Relaxed structures from a DFT study of interstitial Cu at the Ga core of the perfect 60° dislocation in GaAs (F-43m)

They can include metastable forms and reference structures, such as a clean host or a free molecule. Learned potentials proposed many of the starting structures, and made any amorphous part.

The defect in the dipole's cell (As288CuGa288, charge +3), relaxed in r2SCAN:
577
Lattice="18.9511 -19.7375 -0.8986 22.6495 19.7375 0.508 0 0 16.0337" pbc="T T T"
As 24.827 -0.432 -0.211
As 23.012 -3.706 0.013
Ga 18.335 -2.873 -0.008
Ga 25.32 -2.871 0.019
Ga 23.184 -6.171 0.141
As 16.092 -3.746 0.08
As 20.645 -16.861 0.212
Ga 23.027 -16.025 0.208
As 23.192 -13.558 0.238
As 25.607 -10.276 0.232
Ga 20.935 -9.45 0.222
As 20.875 -6.988 0.161
As 27.952 -6.927 0.209
Ga 16.272 -6.186 0.219
As 30.317 -3.453 0.196
Ga 16.145 -16.026 0.259
As 16.287 -13.574 0.325
Ga 25.556 -12.767 0.253
Ga 18.591 -12.735 0.264
As 18.629 -10.279 0.267
Ga 27.953 -9.447 0.274
Ga 30.292 -6.012 0.277
Ga 14.077 -9.472 0.382
As 14.013 -7.051 0.387
Ga 11.641 -3.009 0.408
As 11.132 -0.637 0.383
As 11.791 -10.277 0.51
Ga 32.837 -2.803 0.489
Ga 9.475 -6.365 0.619
As 33.532 -0.376 0.646
As 7.162 -7.049 0.725
As 40.405 -0.433 0.674
Ga 35.945 0.457 0.681
As 9.468 -3.984 0.751
As 36.484 2.877 0.823
Ga 5.17 -2.855 0.88
Ga 32.156 3.991 0.98
Ga 34.456 7.058 0.952
As 5.708 -0.44 1.076
Ga 8.13 0.337 1.07
Ga 1.187 0.442 1.053
As 8.821 2.746 1.141
As 29.923 3.131 1.138
As 32.142 6.373 1.054
Ga 27.566 7.07 1.237
Ga 29.817 10.282 1.161
Ga 11.355 3.453 1.27
As 11.315 6.002 1.254
Ga 13.65 6.921 1.331
As 13.656 9.442 1.279
As 27.526 9.49 1.259
Ga 25.331 13.585 1.341
Ga 25.453 3.746 1.421
As 18.403 6.151 1.412
As 25.316 6.189 1.357
Ga 20.709 6.981 1.407
As 20.668 9.443 1.378
Ga 15.998 10.269 1.352
Ga 22.971 10.279 1.352
As 23.027 12.736 1.381
As 16.057 12.761 1.358
Ga 18.416 13.557 1.401
As 25.505 16.037 1.424
As 14.442 -0.534 1.547
As 16.25 2.836 1.468
As 23.217 2.86 1.517
Ga 18.554 3.686 1.499
As 18.607 16.026 1.468
Ga 20.985 16.864 1.47
Ga 16.675 0.391 1.672
As 21.371 -0.435 1.763
As 28.296 -0.351 1.798
Ga 23.633 0.423 1.754
As 19.516 -3.709 2.02
Ga 21.797 -2.877 1.987
As 26.6 -3.655 2.069
Ga 14.927 -2.917 2.064
Ga 28.942 -2.774 2.132
Ga 30.256 0.957 2.118
Ga 19.543 -16.02 2.223
Ga 22.046 -12.732 2.242
As 22.097 -10.265 2.23
Ga 24.428 -9.453 2.226
As 17.424 -7.004 2.225
As 24.389 -6.975 2.162
Ga 19.705 -6.165 2.156
Ga 26.716 -6.139 2.188
As 17.201 -16.878 2.262
As 19.715 -13.561 2.264
Ga 15.203 -12.712 2.341
As 29.116 -10.322 2.297
Ga 17.494 -9.45 2.275
As 31.468 -6.894 2.314
As 15.209 -10.281 2.374
Ga 12.873 -6.259 2.407
As 12.741 -3.848 2.394
Ga 10.645 -9.516 2.537
Ga 33.843 -6.13 2.46
As 33.985 -3.635 2.519
As 10.615 -7.119 2.598
Ga 36.424 -2.865 2.577
Ga 32.747 0.764 2.614
As 36.922 -0.424 2.71
Ga 39.334 0.429 2.69
Ga 6.074 -6.209 2.753
Ga 8.459 -3.088 2.794
Ga 35.519 3.829 2.84
As 6.159 -3.779 2.861
As 33.231 3.123 2.944
As 35.559 6.24 2.937
As 2.27 -0.417 3.046
As 9.043 -0.723 3.096
Ga 4.647 0.438 3.075
As 5.205 2.864 3.109
Ga 7.653 3.622 3.139
Ga 31.004 7.125 3.08
As 30.969 9.522 3.144
Ga 28.776 3.912 3.159
As 7.76 6.112 3.164
As 28.729 6.313 3.23
Ga 10.139 6.887 3.237
As 12.666 2.709 3.313
As 24.112 9.454 3.349
Ga 12.485 10.31 3.263
Ga 26.395 10.298 3.279
As 26.427 12.735 3.33
Ga 13.146 0.244 3.431
As 26.613 2.923 3.435
Ga 14.986 3.638 3.428
As 14.877 6.122 3.359
As 21.88 6.158 3.417
Ga 17.204 6.964 3.402
Ga 24.158 7.005 3.363
As 17.178 9.442 3.364
Ga 19.505 10.261 3.381
As 19.57 12.728 3.398
Ga 21.898 13.562 3.393
Ga 24.432 16.887 3.441
As 19.764 2.857 3.528
Ga 22.039 3.703 3.501
As 22.096 16.021 3.461
As 17.893 -0.442 3.722
Ga 20.156 0.411 3.719
As 24.847 -0.422 3.806
Ga 27.074 0.515 3.757
As 23.016 -3.702 4.022
Ga 18.332 -2.875 4
Ga 25.324 -2.863 4.03
As 16.089 -3.748 4.088
As 20.649 -16.86 4.22
Ga 23.029 -16.024 4.215
As 23.193 -13.558 4.246
As 25.607 -10.276 4.241
Ga 20.936 -9.448 4.231
As 20.878 -6.985 4.17
As 27.949 -6.928 4.219
Ga 16.269 -6.189 4.228
Ga 23.186 -6.168 4.15
As 30.297 -3.453 4.215
Ga 16.147 -16.018 4.281
As 16.285 -13.567 4.338
Ga 25.557 -12.767 4.262
Ga 18.592 -12.733 4.275
As 18.631 -10.277 4.276
Ga 27.952 -9.448 4.282
Ga 30.287 -6.014 4.289
Ga 14.074 -9.477 4.393
As 14.011 -7.055 4.396
Ga 11.641 -3.01 4.417
As 11.133 -0.638 4.39
Cu 31.18 1.004 4.417
As 11.788 -10.287 4.52
Ga 32.792 -2.769 4.505
Ga 9.475 -6.366 4.628
As 7.162 -7.051 4.734
As 40.429 -0.439 4.668
Ga 35.909 0.512 4.729
As 9.468 -3.985 4.76
As 33.378 -0.307 4.762
Ga 5.17 -2.856 4.888
As 36.468 2.912 4.852
Ga 32.16 3.971 4.995
Ga 34.458 7.047 4.967
As 5.705 -0.44 5.082
Ga 8.129 0.336 5.077
Ga 1.201 0.442 5.053
As 8.821 2.745 5.149
As 29.971 2.967 5.094
As 32.141 6.357 5.057
Ga 27.561 7.066 5.244
Ga 29.816 10.28 5.17
Ga 11.355 3.452 5.278
As 11.314 6.001 5.262
Ga 13.649 6.919 5.339
As 13.656 9.44 5.287
As 27.526 9.486 5.269
Ga 25.331 13.584 5.348
Ga 25.443 3.742 5.428
As 18.403 6.151 5.42
As 25.311 6.185 5.365
Ga 20.708 6.98 5.416
As 20.667 9.443 5.386
Ga 15.999 10.264 5.359
Ga 22.971 10.279 5.36
As 23.026 12.737 5.389
As 16.061 12.755 5.362
Ga 18.42 13.551 5.404
As 25.504 16.037 5.432
As 16.25 2.835 5.476
As 23.208 2.859 5.522
Ga 18.553 3.686 5.507
As 18.617 16.019 5.463
Ga 20.993 16.86 5.472
As 14.441 -0.536 5.556
Ga 16.674 0.39 5.68
Ga 23.609 0.42 5.749
As 21.354 -0.441 5.763
As 28.287 -0.331 5.857
As 19.511 -3.713 6.028
Ga 21.792 -2.882 5.994
As 26.602 -3.649 6.081
Ga 14.925 -2.919 6.073
Ga 19.547 -16.019 6.231
As 22.098 -10.265 6.239
Ga 24.429 -9.452 6.235
As 17.421 -7.007 6.234
As 24.391 -6.973 6.172
Ga 19.702 -6.169 6.164
Ga 26.719 -6.136 6.2
Ga 28.946 -2.767 6.169
As 17.21 -16.88 6.27
As 19.717 -13.56 6.273
Ga 22.048 -12.731 6.25
As 29.117 -10.321 6.306
Ga 17.491 -9.454 6.284
As 31.472 -6.893 6.321
Ga 15.195 -12.717 6.357
As 15.205 -10.285 6.385
Ga 12.869 -6.264 6.416
As 12.74 -3.852 6.403
Ga 10.638 -9.525 6.546
Ga 33.848 -6.128 6.457
As 34.003 -3.636 6.495
As 10.611 -7.126 6.606
Ga 36.443 -2.868 6.567
As 36.972 -0.434 6.683
Ga 39.361 0.426 6.673
Ga 30.189 0.868 6.717
Ga 6.073 -6.209 6.761
Ga 8.459 -3.088 6.803
As 6.158 -3.779 6.869
Ga 32.658 0.803 6.916
Ga 35.492 3.817 6.89
As 33.183 3.151 7.003
As 35.549 6.232 6.96
As 9.043 -0.723 7.104
As 2.269 -0.416 7.054
Ga 4.647 0.438 7.084
As 5.206 2.864 7.117
Ga 7.654 3.623 7.147
Ga 31.002 7.101 7.088
As 30.963 9.503 7.15
Ga 28.768 3.812 7.177
As 7.761 6.112 7.172
As 28.739 6.239 7.194
Ga 10.14 6.888 7.246
As 12.666 2.708 7.321
Ga 12.486 10.311 7.271
Ga 26.394 10.299 7.285
As 26.426 12.735 7.337
Ga 13.145 0.244 7.44
As 26.583 2.875 7.433
Ga 14.986 3.637 7.437
As 14.877 6.121 7.367
As 21.88 6.158 7.425
Ga 17.204 6.964 7.41
Ga 24.158 7.005 7.372
As 17.178 9.442 7.372
As 24.111 9.454 7.357
Ga 19.505 10.261 7.39
As 19.569 12.729 7.407
Ga 21.898 13.562 7.402
Ga 24.431 16.888 7.448
As 19.763 2.856 7.537
Ga 22.038 3.702 7.511
As 22.095 16.022 7.469
As 17.893 -0.442 7.732
Ga 20.157 0.411 7.73
As 24.76 -0.459 7.81
Ga 26.97 0.448 7.774
As 23.001 -3.719 8.031
Ga 18.332 -2.875 8.009
Ga 25.308 -2.887 8.042
As 16.089 -3.748 8.097
As 20.65 -16.861 8.229
Ga 23.03 -16.024 8.224
As 25.609 -10.274 8.249
Ga 20.932 -9.454 8.24
As 20.87 -6.994 8.178
As 27.957 -6.922 8.228
Ga 16.269 -6.189 8.237
Ga 23.178 -6.18 8.16
As 30.339 -3.439 8.224
Ga 16.138 -16.029 8.287
As 16.284 -13.577 8.346
As 23.194 -13.557 8.255
Ga 25.558 -12.765 8.27
Ga 18.589 -12.738 8.284
As 18.627 -10.283 8.285
Ga 27.955 -9.443 8.291
Ga 30.3 -6.003 8.297
Ga 14.073 -9.475 8.403
As 14.01 -7.054 8.405
Ga 11.64 -3.011 8.425
As 11.132 -0.639 8.4
As 11.786 -10.281 8.532
Ga 32.885 -2.765 8.508
Ga 9.473 -6.368 8.636
As 7.16 -7.056 8.741
As 40.422 -0.435 8.678
Ga 35.981 0.442 8.721
As 9.466 -3.987 8.768
As 33.608 -0.361 8.775
Ga 5.169 -2.855 8.896
As 36.479 2.87 8.862
Ga 32.134 3.996 9.049
Ga 34.449 7.054 8.985
As 5.707 -0.44 9.091
Ga 8.13 0.337 9.086
Ga 1.196 0.442 9.062
As 32.13 6.376 9.084
As 8.822 2.746 9.157
As 29.899 3.121 9.194
Ga 27.576 7.034 9.231
Ga 29.815 10.273 9.176
Ga 11.355 3.453 9.286
As 11.315 6.002 9.271
Ga 13.65 6.92 9.348
As 13.656 9.441 9.296
As 27.531 9.463 9.259
Ga 25.446 3.738 9.434
As 18.404 6.151 9.429
As 25.316 6.18 9.368
Ga 20.709 6.981 9.424
As 20.667 9.443 9.395
Ga 15.999 10.269 9.366
Ga 22.971 10.279 9.368
As 23.026 12.737 9.397
As 16.059 12.761 9.369
Ga 18.419 13.556 9.412
Ga 25.33 13.585 9.356
As 25.503 16.038 9.44
As 16.251 2.836 9.485
As 23.209 2.855 9.53
Ga 18.554 3.686 9.516
As 18.614 16.024 9.471
Ga 20.991 16.864 9.48
As 14.441 -0.534 9.565
Ga 16.674 0.391 9.69
As 21.346 -0.443 9.781
As 28.256 -0.369 9.804
Ga 23.6 0.416 9.778
Ga 30.3 0.848 9.928
As 19.509 -3.715 10.037
Ga 21.789 -2.884 10.005
As 26.595 -3.665 10.087
Ga 14.926 -2.917 10.081
Ga 28.938 -2.778 10.148
Ga 19.546 -16.021 10.24
As 22.096 -10.268 10.247
Ga 24.427 -9.456 10.243
As 17.418 -7.011 10.242
As 24.387 -6.98 10.18
Ga 19.699 -6.171 10.173
Ga 26.714 -6.145 10.208
As 17.211 -16.882 10.278
As 19.716 -13.563 10.282
Ga 22.046 -12.734 10.259
As 29.118 -10.321 10.314
Ga 17.487 -9.458 10.292
As 31.475 -6.893 10.33
Ga 15.186 -12.727 10.362
As 15.202 -10.293 10.392
Ga 12.871 -6.259 10.425
As 12.74 -3.848 10.412
Ga 33.851 -6.132 10.472
As 34.015 -3.645 10.527
Ga 10.64 -9.515 10.557
As 10.613 -7.118 10.616
Ga 36.452 -2.868 10.588
As 37 -0.44 10.721
Ga 39.371 0.422 10.702
Ga 6.072 -6.21 10.767
Ga 8.458 -3.088 10.811
Ga 32.576 0.708 10.751
As 6.157 -3.779 10.877
Ga 35.462 3.79 10.877
As 33.172 3.067 10.994
As 35.543 6.211 10.962
As 9.042 -0.723 11.113
As 2.268 -0.416 11.063
Ga 4.647 0.438 11.092
As 5.207 2.863 11.125
Ga 30.995 7.125 11.112
Ga 7.654 3.623 11.155
Ga 28.739 3.908 11.216
As 7.761 6.113 11.181
As 28.718 6.312 11.243
As 30.964 9.523 11.165
As 12.666 2.709 11.33
Ga 10.14 6.888 11.254
Ga 12.487 10.312 11.279
Ga 26.399 10.287 11.283
As 26.428 12.728 11.34
Ga 13.144 0.245 11.449
Ga 14.987 3.638 11.446
As 14.878 6.122 11.376
As 21.883 6.158 11.433
Ga 17.204 6.965 11.418
Ga 24.164 7.003 11.38
As 17.178 9.443 11.379
As 24.113 9.452 11.363
Ga 19.505 10.263 11.398
As 19.568 12.731 11.414
Ga 21.897 13.563 11.409
As 19.765 2.857 11.547
As 26.586 2.907 11.451
Ga 22.041 3.702 11.519
As 22.094 16.023 11.477
Ga 24.43 16.888 11.457
As 17.89 -0.442 11.743
Ga 20.153 0.411 11.744
As 24.824 -0.435 11.811
Ga 27.048 0.496 11.763
As 23.008 -3.709 12.039
Ga 18.331 -2.875 12.018
Ga 25.316 -2.874 12.046
As 16.089 -3.748 12.106
As 20.653 -16.861 12.237
Ga 23.031 -16.025 12.233
Ga 20.933 -9.453 12.247
As 20.873 -6.99 12.186
As 27.956 -6.925 12.235
Ga 16.269 -6.189 12.245
Ga 23.182 -6.174 12.166
As 30.33 -3.443 12.219
Ga 16.129 -16.032 12.289
As 23.194 -13.558 12.263
Ga 25.558 -12.766 12.279
Ga 18.587 -12.739 12.29
As 18.627 -10.283 12.292
As 25.608 -10.276 12.258
Ga 27.954 -9.445 12.299
Ga 30.296 -6.002 12.302
As 16.281 -13.579 12.352
Ga 14.073 -9.477 12.409
As 14.011 -7.055 12.412
Ga 11.641 -3.008 12.434
As 11.131 -0.636 12.409
As 11.788 -10.285 12.537
Ga 32.863 -2.746 12.517
Ga 9.474 -6.363 12.645
As 40.439 -0.44 12.695
As 33.494 -0.321 12.735
Ga 35.908 0.447 12.711
As 7.161 -7.046 12.751
As 9.468 -3.982 12.777
Ga 5.168 -2.856 12.904
As 36.466 2.867 12.858
Ga 32.144 3.967 13.025
Ga 34.449 7.048 12.983
As 5.702 -0.44 13.1
Ga 8.128 0.337 13.095
Ga 1.205 0.441 13.076
As 32.137 6.355 13.083
As 8.82 2.745 13.166
As 29.909 3.108 13.173
Ga 29.814 10.286 13.189
Ga 11.355 3.453 13.295
As 11.314 6.001 13.279
Ga 27.56 7.078 13.265
As 13.656 9.441 13.304
As 27.523 9.496 13.282
As 18.405 6.153 13.437
As 25.314 6.186 13.383
Ga 13.65 6.92 13.356
Ga 20.711 6.982 13.432
As 20.668 9.445 13.403
Ga 16 10.265 13.376
Ga 22.973 10.279 13.376
As 23.025 12.738 13.406
As 16.063 12.753 13.38
Ga 18.421 13.551 13.424
Ga 25.332 13.581 13.361
As 25.502 16.036 13.448
As 16.252 2.837 13.494
As 23.209 2.857 13.542
Ga 18.556 3.688 13.525
Ga 25.443 3.741 13.452
As 18.62 16.017 13.488
Ga 20.995 16.86 13.493
As 14.441 -0.533 13.574
Ga 16.675 0.392 13.701
As 21.364 -0.438 13.785
As 28.268 -0.364 13.818
Ga 23.625 0.419 13.773
As 19.512 -3.712 14.045
Ga 21.794 -2.88 14.012
As 26.598 -3.661 14.093
Ga 14.927 -2.916 14.09
Ga 28.942 -2.78 14.148
Ga 30.258 0.9 14.089
Ga 19.545 -16.021 14.244
As 24.388 -6.978 14.187
Ga 19.702 -6.168 14.181
Ga 26.715 -6.143 14.213
As 17.21 -16.882 14.279
As 19.716 -13.562 14.288
Ga 22.046 -12.733 14.266
As 22.096 -10.267 14.255
As 29.117 -10.322 14.322
Ga 17.49 -9.456 14.3
Ga 24.427 -9.455 14.251
As 17.421 -7.008 14.25
As 31.472 -6.894 14.336
Ga 15.19 -12.723 14.367
As 15.204 -10.29 14.399
Ga 12.872 -6.259 14.432
As 12.741 -3.847 14.42
Ga 33.849 -6.134 14.477
As 34.007 -3.647 14.525
Ga 10.642 -9.515 14.561
As 10.614 -7.118 14.623
Ga 36.443 -2.87 14.595
As 36.973 -0.436 14.701
Ga 39.356 0.423 14.698
Ga 6.073 -6.205 14.779
Ga 8.459 -3.087 14.82
Ga 32.563 0.737 14.767
As 6.158 -3.776 14.886
Ga 35.474 3.798 14.875
As 33.185 3.083 14.995
As 35.547 6.217 14.966
As 9.043 -0.722 15.122
As 2.266 -0.418 15.08
Ga 4.645 0.437 15.105
As 5.205 2.863 15.136
Ga 31 7.12 15.106
Ga 7.653 3.622 15.165
Ga 28.762 3.906 15.186
As 7.76 6.112 15.19
As 28.722 6.311 15.249
As 30.967 9.52 15.168
As 12.666 2.71 15.338
Ga 10.139 6.887 15.263
Ga 12.486 10.311 15.287
Ga 26.393 10.303 15.304
As 14.878 6.123 15.384
As 21.882 6.159 15.443
Ga 17.204 6.966 15.428
Ga 24.16 7.007 15.39
As 17.178 9.444 15.391
As 24.112 9.456 15.374
Ga 19.506 10.263 15.408
As 19.568 12.731 15.428
As 26.426 12.739 15.354
Ga 21.898 13.563 15.421
Ga 13.145 0.245 15.457
As 26.603 2.911 15.459
Ga 14.987 3.639 15.454
Ga 22.042 3.703 15.53
As 22.093 16.023 15.492
Ga 24.43 16.886 15.467
As 19.767 2.858 15.556
Ga 20.166 0.413 15.75
As 17.9 -0.439 15.75
Ga 27.048 0.495 15.774
